DFT results

rock-salt CaS (Fm-3m); optB86b-vdW; energy of formation: -2.32 eV/atom; vs lab value: formation enthalpy -482 kJ/mol (cubic)
Ag8SiS6 (Pna21); revPBE (remark: it relaxed far from the starting structure); energy of formation: -0.18 eV/atom
marcasite-type osmium diphosphide; BEEF-vdW; energy of formation: -0.48 eV/atom; vs lab value: formation enthalpy -33 kcal/mol (298 K)
CsCl-type caesium iodide (#221); r2SCAN meta-GGA; energy of formation: -1.78 eV/atom; vs lab value: formation enthalpy -336.7 kJ/mol (B2, 298 K)